Calculated properties

neutral Br atom interacting with a neutral Lu atom in vacuum, lowest state found, referenced to the free atoms by scalar-relativistic r2SCAN (remark: not checked against measurements) → interaction potential at an internuclear distance of 0.35 Å 8544.8 eV, interaction potential at an internuclear distance of 0.4 Å 5799.4 eV, interaction potential at an internuclear distance of 0.45 Å 4076.9 eV, interaction potential at an internuclear distance of 0.5 Å 2935.4 eV, interaction potential at an internuclear distance of 0.6 Å 1551.2 eV, interaction potential at an internuclear distance of 0.7 Å 858.3 eV
neutral Co atom interacting with a neutral I atom in vacuum, lowest state found, referenced to the free atoms by scalar-relativistic ωB97M-V (remark: not checked against measurements) → interaction potential at an internuclear distance of 0.3 Å 8836.2 eV, interaction potential at an internuclear distance of 0.35 Å 5957.5 eV, interaction potential at an internuclear distance of 0.4 Å 4174.6 eV, interaction potential at an internuclear distance of 0.45 Å 2989.2 eV, interaction potential at an internuclear distance of 0.5 Å 2133.8 eV, interaction potential at an internuclear distance of 0.6 Å 1145.1 eV
neutral Ar atom interacting with a neutral I atom in vacuum, lowest state found, referenced to the free atoms by scalar-relativistic ωB97M-V (remark: not checked against measurements) → interaction potential at an internuclear distance of 1.2 Å 87.45 eV, interaction potential at an internuclear distance of 1.3 Å 60.31 eV, interaction potential at an internuclear distance of 1.4 Å 41.81 eV, interaction potential at an internuclear distance of 1.5 Å 29.37 eV, interaction potential at an internuclear distance of 1.6 Å 20.99 eV, interaction potential at an internuclear distance of 1.8 Å 10.97 eV
an isolated pair of neutral Zr and Pb atoms, lowest electronic state found, relative to the separate atoms by scalar-relativistic LDA (remark: not checked against measurements) → interaction potential at an internuclear distance of 0.35 Å 10973.7 eV, interaction potential at an internuclear distance of 0.4 Å 7556.2 eV, interaction potential at an internuclear distance of 0.45 Å 5287.5 eV, interaction potential at an internuclear distance of 0.5 Å 3782.8 eV, interaction potential at an internuclear distance of 0.6 Å 2084.4 eV, interaction potential at an internuclear distance of 0.7 Å 1223.2 eV
an isolated pair of neutral H and La atoms, lowest electronic state found, relative to the separate atoms by scalar-relativistic MP2 (remark: not checked against measurements) → interaction potential at an internuclear distance of 1.4 Å 0.160 eV, interaction potential at an internuclear distance of 1.5 Å -0.978 eV, interaction potential at an internuclear distance of 1.6 Å -1.755 eV
an isolated pair of neutral Cr and Mo atoms, lowest electronic state found, relative to the separate atoms by scalar-relativistic MP2 (remark: not checked against measurements) → interaction potential at an internuclear distance of 0.3 Å 6827.4 eV, interaction potential at an internuclear distance of 0.35 Å 4548.0 eV, interaction potential at an internuclear distance of 0.4 Å 3163.5 eV, interaction potential at an internuclear distance of 0.45 Å 2271.5 eV, interaction potential at an internuclear distance of 0.6 Å 940.8 eV, interaction potential at an internuclear distance of 0.7 Å 523.7 eV
neutral Ba atom interacting with a neutral Bi atom in vacuum, lowest state found, referenced to the free atoms by scalar-relativistic ωB97M-V (remark: not checked against measurements; lacks spin-orbit coupling, which matters here) → interaction potential at an internuclear distance of 1.2 Å 181.0 eV, interaction potential at an internuclear distance of 1.3 Å 125.3 eV, interaction potential at an internuclear distance of 1.4 Å 87.95 eV, interaction potential at an internuclear distance of 1.5 Å 62.19 eV, interaction potential at an internuclear distance of 1.6 Å 43.88 eV, interaction potential at an internuclear distance of 1.8 Å 21.58 eV
neutral Br atom interacting with a neutral Cd atom in vacuum, lowest state found, referenced to the free atoms by scalar-relativistic MP2 (remark: not checked against measurements) → interaction potential at an internuclear distance of 1.6 Å 13.15 eV, interaction potential at an internuclear distance of 1.8 Å 4.363 eV, interaction potential at an internuclear distance of 2 Å 0.487 eV, interaction potential at an internuclear distance of 2.2 Å -1.057 eV, interaction potential at an internuclear distance of 2.4 Å -1.494 eV
neutral Au atom interacting with a neutral Hg atom in vacuum, lowest state found, referenced to the free atoms by scalar-relativistic ωB97M-V (remark: not checked against measurements) → interaction potential at an internuclear distance of 0.45 Å 8230.4 eV, interaction potential at an internuclear distance of 0.5 Å 5716.5 eV, interaction potential at an internuclear distance of 0.6 Å 2990.0 eV, interaction potential at an internuclear distance of 0.7 Å 1683.8 eV, interaction potential at an internuclear distance of 0.8 Å 990.0 eV, interaction potential at an internuclear distance of 0.9 Å 603.0 eV
neutral Kr atom interacting with a neutral Cs atom in vacuum, lowest state found, referenced to the free atoms by scalar-relativistic ωB97M-V (remark: not checked against measurements) → interaction potential at an internuclear distance of 0.3 Å 11430.0 eV, interaction potential at an internuclear distance of 0.35 Å 7804.6 eV, interaction potential at an internuclear distance of 0.4 Å 5365.4 eV, interaction potential at an internuclear distance of 0.45 Å 3813.5 eV, interaction potential at an internuclear distance of 0.5 Å 2813.6 eV, interaction potential at an internuclear distance of 0.6 Å 1644.2 eV
neutral Ne atom interacting with a neutral W atom in vacuum, lowest state found, referenced to the free atoms by scalar-relativistic Hartree-Fock (remark: not checked against measurements; lacks spin-orbit coupling, which matters here) → interaction potential at an internuclear distance of 2.4 Å 0.623 eV, interaction potential at an internuclear distance of 2.6 Å 0.379 eV, interaction potential at an internuclear distance of 2.8 Å 0.232 eV, interaction potential at an internuclear distance of 3 Å 0.142 eV
neutral Ba atom interacting with a neutral Lu atom in vacuum, lowest state found, referenced to the free atoms by scalar-relativistic ωB97M-V (remark: not checked against measurements) → interaction potential at an internuclear distance of 0.9 Å 470.0 eV, interaction potential at an internuclear distance of 1 Å 302.5 eV, interaction potential at an internuclear distance of 1.1 Å 198.5 eV, interaction potential at an internuclear distance of 1.2 Å 133.2 eV, interaction potential at an internuclear distance of 1.3 Å 90.75 eV, interaction potential at an internuclear distance of 1.4 Å 62.18 eV
neutral Mg atom interacting with a neutral Te atom in vacuum, lowest state found, referenced to the free atoms by scalar-relativistic Hartree-Fock (remark: not checked against measurements) → interaction potential at an internuclear distance of 0.2 Å 11020.7 eV, interaction potential at an internuclear distance of 0.25 Å 6800.4 eV, interaction potential at an internuclear distance of 0.3 Å 4527.4 eV, interaction potential at an internuclear distance of 0.35 Å 3161.7 eV, interaction potential at an internuclear distance of 0.45 Å 1619.4 eV, interaction potential at an internuclear distance of 0.5 Å 1198.8 eV
an isolated pair of neutral Ne and Co atoms, lowest electronic state found, relative to the separate atoms by scalar-relativistic PBE0 (remark: not checked against measurements) → interaction potential at an internuclear distance of 0.15 Å 9275.0 eV, interaction potential at an internuclear distance of 0.2 Å 5263.8 eV, interaction potential at an internuclear distance of 0.25 Å 3294.2 eV, interaction potential at an internuclear distance of 0.3 Å 2222.0 eV, interaction potential at an internuclear distance of 0.35 Å 1524.1 eV, interaction potential at an internuclear distance of 0.4 Å 1043.2 eV
neutral K atom interacting with a neutral Xe atom in vacuum, lowest state found, referenced to the free atoms by scalar-relativistic Hartree-Fock (remark: not checked against measurements) → interaction potential at an internuclear distance of 0.6 Å 1045.8 eV, interaction potential at an internuclear distance of 0.7 Å 636.8 eV, interaction potential at an internuclear distance of 0.8 Å 416.7 eV, interaction potential at an internuclear distance of 0.9 Å 286.0 eV, interaction potential at an internuclear distance of 1 Å 202.2 eV, interaction potential at an internuclear distance of 1.1 Å 143.6 eV
neutral H atom interacting with a neutral Sc atom in vacuum, lowest state found, referenced to the free atoms by scalar-relativistic MP2 (remark: not checked against measurements) → interaction potential at an internuclear distance of 1.2 Å 0.786 eV, interaction potential at an internuclear distance of 1.3 Å -0.433 eV, interaction potential at an internuclear distance of 1.4 Å -1.240 eV